{"compound": "CoPd7", "space_group": "I4/mmm", "method": "RPBE", "remark": "on (114)", "double layer's capacitance in RPBE [μF/cm²]": 16.2, "potential of zero charge in RPBE [V]": 0.21}
{"compound": "Pd₂Te₃", "space_group": "R-3m", "method": "RPBE", "remark": "on (0001)", "double layer's capacitance in RPBE [μF/cm²]": 13.8, "potential of zero charge in RPBE [V]": -0.19}